Calculated properties

Task: estimate the r²SCAN+D4 result for Si4HBr [P2/m].
Answer: calculated energy gap of a single layer in vacuum 1.46 eV